r2SCAN+rVV10 gives the (310) surface of AgCdGaTe3 [C2221] (remark: on (310), S next to Ga, H to Te) a barrier to splitting adsorbed H2S in the try's functional of 0.31 eV, a transition-state energy for splitting H2S in the try's functional of -0.49 eV and an energy of H2S's fragments side by side in the try's functional of -0.57 eV.